Simulation summary

DFT (PBEsol) gives the indium aluminum oxide InAlO3 in R32 (-0.5% equibiaxial strain in (0001)) a strain energy Es of 0.730 meV/atom and a mean in-plane stress (negative in compression) of -2.107 GPa.